Crystal  Symmetry  Method  Remark  Result
FePd2Ag intermetallic  P4/mmm  r2SCAN  -  principal EFG component Vzz at the Fe site 0.27 ×10²¹ V/m²; ηQ(Fe) 0.00; principal EFG component Vzz at the Pd site 0.14 ×10²¹ V/m²; ηQ(Pd) 0.00; magnitude of CQ(Pd) 2.20 MHz; highest-frequency Pd NQR line 0.661 MHz
Y2Cu3Zn4 intermetallic  Fmmm  r2SCAN  -  unscreened intraband plasma energy 4.27 eV; minimum unscreened ħω_p over polarizations 3.65 eV; ħω of the lowest plasmon 12.56 eV; plasmonic FOM (−Re ε/Im ε) at 633 nm 0.59; fraction of incident sunlight absorbed by an opaque specimen 31 %; daylight transmittance of a 10 nm film 20 %
Y2CuAl7  P4mm  r2SCAN  -  real dielectric function ε1(633 nm) -1.8; dielectric loss factor ε″ at 633 nm wavelength 31
BaMn8O16  P2/c  r2SCAN+U  -  valence-band separation Ev1 − Ev2 within the VBM spin channel 0.00 eV
sodium lanthanum rhodium hydride (NaLaRhH5)  P4/nmm  r2SCAN shifted to the HSE06 gap  -  n∞ 3.13; electronic part of the relative permittivity (εel) 9.82; 589 nm refractive index 2.27; long-wavelength birefringence 0.133; refractive-index anisotropy at 589 nm 0.337; direct absorption onset at α = 1 μm⁻¹ 0.84 eV
Y2OSe2  Pnma  r2SCAN  -  me*[010] 0.26 m0; me* along c 0.75 m0; electron effective mass along a 1.8 m0
ScWMo2 intermetallic  Imm2  r2SCAN  -  reflectivity at 450 nm 57 %; reflectivity at 550 nm 60 %; reflectivity at 633 nm 63 %; reflectivity at 650 nm 63 %
Y2Ru2In3  C2/m  r2SCAN  -  electron occupation of the 4d subshell per yttrium atom 1.9; mean energy of the filled yttrium 4d states measured from the Fermi level -2.12 eV; electron occupation of the 4d subshell per ruthenium atom 7.6; mean energy of the filled ruthenium 4d states measured from the Fermi level -1.64 eV; electron occupation of the 5s subshell per indium atom 1.1; mean energy of the filled indium 5s states measured from the Fermi level -6.05 eV
NpSbSe4  C2/m  r2SCAN+rVV10  -  resistivity × MFP, worst axis 119 ×10⁻¹⁶ Ω m²
Sr3MgPt8 intermetallic  R3m  r2SCAN  metallic, and in good metals electrons carry most of the heat  B/G ratio 2.59; longitudinal elastic wave velocity (vl) 3.98 km s⁻¹; shear-wave speed cs 2.01 km s⁻¹; average elastic wave velocity vm 2.25 km s⁻¹; Debye temperature TD 250 K; amorphous limit of the lattice thermal conductivity 0.62 W m-1 K-1
Y6SbTe3S2  C2/m  r2SCAN+rVV10  -  reflectivity at 450 nm 24 %; reflectivity at 550 nm 27 %; reflectivity at 633 nm 34 %; reflectivity at 650 nm 37 %
Pt4GeSi3  Pm  r2SCAN  -  average Bader volume per Pt atom 19.6 Å^3; average Bader volume per Ge atom 13.3 Å^3; average Bader volume per Si atom 10.6 Å^3
KLiWO4·H2O  Pbca  r2SCAN shifted to the HSE06 gap  -  n∞ 1.69; electronic part of the relative permittivity (εel) 2.86; 589 nm refractive index 1.71; long-wavelength birefringence 0.034; refractive-index anisotropy at 589 nm 0.035; Vd 44
Au11Bi3 intermetallic  Immm  r2SCAN  -  reflectivity at 450 nm 62 %; reflectivity at 550 nm 69 %; reflectivity at 633 nm 70 %; reflectivity at 650 nm 70 %
Y3PtGa3 intermetallic  C2/m  r2SCAN  -  spectral extent of optical hyperbolicity 0.00 eV; average interband ε₂ between 800 and 2500 nm 34
Mn5Ba6OS15  C2221  r2SCAN  -  enthalpy of formation -1.59 eV atom⁻¹